DFT results

According to r2SCAN+rVV10, the 4H polytype of NaTaO3 (stress-free, space group Cc) (remark: not checked against measurements; the 4H hexagonal cell's phonons weren't tested) has a ⟨Na–X⟩ bond length of 2.350 Å, an effective CN of Na atoms of 4.6, a ⟨Ta–X⟩ bond length of 1.979 Å and an effective CN of Ta atoms of 5.7.